Calculated properties

Q: What does r2SCAN give for NiRb2Br5 (#107)?
A: The lattice constant a is 7.536 Å, the lattice constant c is 9.676 Å, the density is 3.802 g/cm³ and the mean distance to the nearest neighbour is 2.692 Å.

Q: What does LAK give for TlGaAl3O8 (Cm)?
A: The calculated band gap is 0.0 eV.